HSE06 gives Hf substituting for Cu in delafossite YCuO2 (space group R-3m) (1 in 7) (remark: doubtful: two programs disagree under PBEsol) a substitutional energy of 0.38 eV.